r²SCAN predicts that a single C atom inserted into amorphous W<sub>64</sub>B<sub>20</sub>N<sub>16</sub> (cell average, transition state limiting the easiest long-range path) (remark: a learned potential made the glass) has a distance from C to the nearest host atom of 1.73 Å and a coordination number of C of 4.7.